Ga2RhHf (space group I4mm, no. 107) / DFT-r2SCAN / ρ 10.79 g/cc / decomposition energy ΔE_d (compound minus competing phases) -48 meV atom⁻¹ / E_coh per atom 5.13 eV atom⁻¹ / Fermi-level density of states 0.32 per eV per atom
ScMo2O6 (space group P42/mnm), no spin / DFT-r2SCAN / ρ 5.45 g/cc / E_coh per atom 6.10 eV atom⁻¹ / Fermi-level density of states 0.286 per eV per atom
TaSeS (space group P3m1, no. 156) / r2SCAN+rVV10 / ρ 7.79 g/cc / decomposition energy ΔE_d (compound minus competing phases) 33 meV atom⁻¹ / E_coh per atom 5.75 eV atom⁻¹ / Fermi-level density of states 0.52 per eV per atom
CaFe2O9As2 (space group Pnma, no. 62) / r2SCAN+U / ρ 4.12 g/cc / decomposition energy ΔE_d (compound minus competing phases) 36 meV atom⁻¹
Ni3ThSi2 (space group C2/m, no. 12) / DFT-r2SCAN / ρ 8.70 g/cc / decomposition energy ΔE_d (compound minus competing phases) 31 meV atom⁻¹ / E_coh per atom 5.61 eV atom⁻¹ / Fermi-level density of states 0.55 per eV per atom
Al15MnCu8O32 (space group C2/m, no. 12) / r2SCANh / ρ 4.71 g/cc / decomposition energy ΔE_d (compound minus competing phases) 48 meV atom⁻¹
Pb3In3Tb2 (space group Pmmm, no. 47) / r2SCAN+rVV10 / ρ 10.21 g/cc / decomposition energy ΔE_d (compound minus competing phases) 13 meV atom⁻¹ / Fermi-level density of states 0.41 per eV per atom
Zr2ScN2 (space group R-3m, no. 166) / DFT-r2SCAN / ρ 5.93 g/cc / decomposition energy ΔE_d (compound minus competing phases) 57 meV atom⁻¹ / E_coh per atom 6.65 eV atom⁻¹ / Fermi-level density of states 0.46 per eV per atom